First-principles data

Crystal  System  Method  Remark  Maximum energy along the proposed reaction path, relative to the adsorbed reactant [eV]  Highest energy on the proposed pathway, referenced to products adsorbed on separate slabs [eV]  Apparent activation energy along the proposed path, relative to the reactant in the gas phase [eV]
reaction Si2H6* → SiH3SiH2* + H* on Ni/Si-terminated NiSi(111) precovered with 1.9 acac per nm²  1.54 nm² cell, acac: acetylacetonate  rev-vdW-DF2  this method missed its lab check on clean surfaces' barriers; getting through the layer probably has a higher barrier; no saddle, as the path falls straight to the products  0.09  1.09  -0.37